Calculated properties

Within LAK on r2SCAN geometries, an In atom (bonded to 5 O; 3.91 Å from the defect) at an O vacancy (charge +2; the missing O was bonded to 1 Ga and 2 Zn; nearest metals Zn at 2.6 Å, Zn at 2.8 Å, Zn at 2.9 Å, Ga at 2.9 Å and Ga at 3.5 Å) in amorphous InGaZnO4 (remark: such values missed their lab check, which had only other elements; a learned potential made the glass; the sign means little, as η is near 1) is found to have a ¹¹⁵In NQCC (C_Q) of -249 MHz.
Within LAK on r2SCAN geometries, an In atom (bonded to 6 O; 3.92 Å from the defect) at interstitial H (charge -1; as H on metal; nearest metals Zn at 1.9 Å, In at 1.9 Å, In at 2.1 Å, In at 3.2 Å and In at 3.3 Å) in amorphous In-Ga-Zn oxide (In:Ga:Zn = 2:2:1) (remark: such values missed their lab check, which had only other elements; a learned potential made the glass; usually not the lowest form at this charge) is found to have a ¹¹⁵In NQCC (C_Q) of -218 MHz.